{"formula": "Cd2LiK3F9", "sg": "P-3m1", "xc": "r²SCAN", "minimum lithium–fluorine bond distance d_min [Å]": 2.02, "minimum cadmium–fluorine bond distance d_min [Å]": 2.12, "minimum potassium–fluorine bond distance d_min [Å]": 2.88}
{"formula": "Pt3PdCa2Ge4", "sg": "P-4m2", "xc": "r²SCAN", "minimum platinum–germanium bond distance d_min [Å]": 2.46, "minimum palladium–germanium bond distance d_min [Å]": 2.52, "minimum calcium–platinum bond distance d_min [Å]": 3.28}
{"formula": "Mn2NbHf", "sg": "P4/mmm", "xc": "r²SCAN", "minimum hafnium–manganese bond distance d_min [Å]": 2.86, "minimum niobium–manganese bond distance d_min [Å]": 2.86}
{"formula": "ZnRu2MgY4", "sg": "R-3m", "xc": "r²SCAN", "minimum yttrium–zinc bond distance d_min [Å]": 2.98, "minimum yttrium–ruthenium bond distance d_min [Å]": 3.00, "minimum yttrium–magnesium bond distance d_min [Å]": 3.06}
{"formula": "C11H15NO2", "sg": "P21", "xc": "r²SCAN+rVV10", "minimum hydrogen–oxygen bond distance d_min [Å]": 0.98, "minimum carbon–hydrogen bond distance d_min [Å]": 1.08, "nearest-neighbour spacing d(C–C) [Å]": 1.39, "minimum carbon–nitrogen bond distance d_min [Å]": 1.46}
{"formula": "Rh4Ag3SrO12", "sg": "Im-3", "xc": "r²SCAN", "minimum rhodium–oxygen bond distance d_min [Å]": 2.01, "minimum silver–oxygen bond distance d_min [Å]": 2.03, "minimum strontium–oxygen bond distance d_min [Å]": 2.65}
{"formula": "AlZnPdSc", "sg": "F-43m", "xc": "r²SCAN", "minimum palladium–aluminum bond distance d_min [Å]": 2.75, "minimum scandium–palladium bond distance d_min [Å]": 2.75, "minimum scandium–zinc bond distance d_min [Å]": 2.75}
{"formula": "Er2LaK3Se6", "sg": "C2/m", "xc": "r²SCAN+rVV10", "minimum erbium–selenium bond distance d_min [Å]": 2.86, "minimum lanthanum–selenium bond distance d_min [Å]": 2.99, "minimum potassium–selenium bond distance d_min [Å]": 3.21}
{"formula": "Sn2In7Ca2", "sg": "C2/m", "xc": "r²SCAN", "nearest-neighbour spacing d(In–In) [Å]": 3.03, "minimum indium–tin bond distance d_min [Å]": 3.15, "minimum calcium–indium bond distance d_min [Å]": 3.31}
{"formula": "NaMnTeO6", "sg": "P-31c", "xc": "r²SCAN", "minimum manganese–oxygen bond distance d_min [Å]": 1.86, "minimum tellurium–oxygen bond distance d_min [Å]": 1.93, "minimum sodium–oxygen bond distance d_min [Å]": 2.43}
{"formula": "Al3ErC3", "sg": "P63/mmc", "xc": "r²SCAN", "minimum aluminum–carbon bond distance d_min [Å]": 1.97, "minimum erbium–carbon bond distance d_min [Å]": 2.52}
{"formula": "V2ZrPbO8", "sg": "P-3m1", "xc": "r²SCAN", "minimum vanadium–oxygen bond distance d_min [Å]": 1.63, "minimum zirconium–oxygen bond distance d_min [Å]": 2.08, "minimum lead–oxygen bond distance d_min [Å]": 2.66}
{"formula": "Pt3Ca4Ge", "sg": "Pmm2", "xc": "r²SCAN", "minimum platinum–germanium bond distance d_min [Å]": 2.47, "nearest-neighbour spacing d(Pt–Pt) [Å]": 2.74, "minimum calcium–platinum bond distance d_min [Å]": 2.87}
{"formula": "BiSc2S", "sg": "R3m", "xc": "r²SCAN", "minimum scandium–sulfur bond distance d_min [Å]": 2.58, "minimum scandium–bismuth bond distance d_min [Å]": 3.01}
{"formula": "Nb2Fe3Si", "sg": "P63/mmc", "xc": "r²SCAN", "nearest-neighbour spacing d(Fe–Fe) [Å]": 2.37, "minimum iron–silicon bond distance d_min [Å]": 2.45, "minimum niobium–silicon bond distance d_min [Å]": 2.83}
{"formula": "Zn11CoCa", "sg": "C2/m", "xc": "r²SCAN", "minimum cobalt–zinc bond distance d_min [Å]": 2.50, "nearest-neighbour spacing d(Zn–Zn) [Å]": 2.50, "minimum calcium–zinc bond distance d_min [Å]": 3.10}